We ran DFT-r2SCAN on lanthanum niobate (LaNbO4) [P2/c, monoclinic] and found that its electronic permittivity is 4.56, its ionic permittivity is 13.1, its refractive index is 2.13, its birefringence is 0.117, its reflectance below the gap is 0.131 and its electronic polarisability is 10.7 Å³ per formula unit. When LaNbO4 (fergusonite, C2/c) is measured, the refractive index is 2.077 (single crystal, least principal value).

When BaFS [C2/m, monoclinic] is calculated with DFT-r2SCAN, the electronic permittivity is 3.57, the ionic permittivity is 5.97, the refractive index is 1.89, the birefringence is 0.120, the reflectance below the gap is 0.095 and the electronic polarisability is 7.53 Å³ per formula unit.

When MgMnO3 [R-3] is calculated with DFT-HSE06, the electronic permittivity is 4.97, the refractive index is 2.23, the birefringence is 0.328, the reflectance below the gap is 0.145 and the electronic polarisability is 6.57 Å³ per formula unit.

We ran DFT-HSE06 on BaPdF4 [I4/mcm] and found that its electronic permittivity is 2.46, its refractive index is 1.57, its birefringence is 0.035, its reflectance below the gap is 0.049 and its electronic polarisability is 8.12 Å³ per formula unit.

When cesium indium pyrophosphate (CsInP2O7) [P21/c, monoclinic] is calculated with DFT-r2SCAN, the electronic permittivity is 2.62, the ionic permittivity is 3.92, the refractive index is 1.62, the birefringence is 0.005, the reflectance below the gap is 0.056 and the electronic polarisability is 14.2 Å³ per formula unit.

When Cs4K2CuSi2O8 [P42/mnm] is calculated with r2SCAN and HSE06, the electronic permittivity is 2.76, the ionic permittivity is 5.74, the refractive index is 1.66, the birefringence is 0.019, the reflectance below the gap is 0.062 and the electronic polarisability is 29.5 Å³ per formula unit.

When K3SbTe3 [P213, cubic] is calculated with r2SCAN and r2SCAN+rVV10, the electronic permittivity is 4.83, the ionic permittivity is 3.17, the refractive index is 2.20, the birefringence is 0.000, the reflectance below the gap is 0.140 and the electronic polarisability is 36.6 Å³ per formula unit.

When Ba2F6Zn [Cmce, orthorhombic] is calculated with DFT-r2SCAN, the electronic permittivity is 2.51, the ionic permittivity is 9.94, the refractive index is 1.59, the birefringence is 0.003, the reflectance below the gap is 0.051 and the electronic polarisability is 10.9 Å³ per formula unit.

We ran DFT-HSE06 on MnSO4·5H2O [P-1, triclinic] and found that its electronic permittivity is 2.30, its refractive index is 1.52, its birefringence is 0.020, its reflectance below the gap is 0.042 and its electronic polarisability is 13.1 Å³ per formula unit. When it is measured, the refractive index is 1.508 (triclinic, at 589 nm).

When Ag3FO4S [P-43m, cubic] is calculated with DFT-r2SCAN, the electronic permittivity is 3.43, the ionic permittivity is 5.27, the refractive index is 1.85, the birefringence is 0.000, the reflectance below the gap is 0.089 and the electronic polarisability is 13.3 Å³ per formula unit.

We ran DFT-HSE06 on Ca2O8V3 [C2/m, monoclinic] and found that its electronic permittivity is 4.33, its refractive index is 2.08, its birefringence is 0.389, its reflectance below the gap is 0.123 and its electronic polarisability is 19.7 Å³ per formula unit.

We ran DFT-HSE06 on CdO4Zn3 [P3m1, trigonal] and found that its electronic permittivity is 4.07, its refractive index is 2.02, its birefringence is 0.054, its reflectance below the gap is 0.114 and its electronic polarisability is 12.4 Å³ per formula unit.

When In4As3P [P-43m] is calculated with DFT-HSE06, the electronic permittivity is 11.0, the refractive index is 3.31, the birefringence is 0.000, the reflectance below the gap is 0.288 and the electronic polarisability is 40.3 Å³ per formula unit.

We ran DFT-r2SCAN on LuInO3 [P63cm] and found that its electronic permittivity is 4.17, its ionic permittivity is 9.01, its refractive index is 2.04, its birefringence is 0.041, its reflectance below the gap is 0.117 and its electronic polarisability is 8.30 Å³ per formula unit.

When KPuO2(CO3) [P63/mmc] is calculated with DFT-HSE06, the electronic permittivity is 2.80, the refractive index is 1.67, the birefringence is 0.035, the reflectance below the gap is 0.063 and the electronic polarisability is 9.99 Å³ per formula unit.

We ran DFT-HSE06 on GaIrO6Y [P-31c, trigonal] and found that its electronic permittivity is 6.04, its refractive index is 2.46, its birefringence is 0.288, its reflectance below the gap is 0.178 and its electronic polarisability is 16.3 Å³ per formula unit.